First-principles data

Compound & Symmetry & Theory & Excess enthalpy over a mechanical mixture of P-43m Cd$_{4}$STe$_{3}$ and P-43m Zn$_{4}$STe$_{3}$ [meV atom⁻¹] \\
\hline
Zn$_{3}$CdSTe$_{3}$ & R3m & DFT-PBEsol & 9.89 \\
ZnCd$_{3}$STe$_{3}$ & R3m & DFT-PBEsol & 6.127 \\